DFT results

[r²SCAN+rVV10] Cu2Al4Te7 (C2): V/N = 29 A^3/atom
[r2SCAN] KCuCoS2 (Cccm): V/N = 20 A^3/atom